DFT results

We ran DFT-PBEsol on Sc-doped wurtzite AlN with Sc on 25% of cation sites, confined to alternate (0001) planes (stress-free Al36Sc12N48 supercell, coherent polarization reversal via the layered hexagonal structure) (remark: the same calculation in r2SCAN+rVV10 missed its lab check; real films switch at far lower fields) and found that its E_c,int from the path's maximum slope, forward direction is 16.3 MV/cm and its E_c,int from the path's maximum slope, backward direction is 16.2 MV/cm.